DFT results

- wurtzite ZnO, pair made of an oxygen-site vacancy and a tin-on-zinc substitution, charge +2, atom: Zn with 3 O at 1.90 to 1.92 Å, 2.2 Å from the defect: HSE06 ΔSCF on r2SCAN geometries (remark: such values missed their lab check, which had only other elements) core-level Zn 2p binding-energy shift (relative to the perfect crystal) 1.50 eV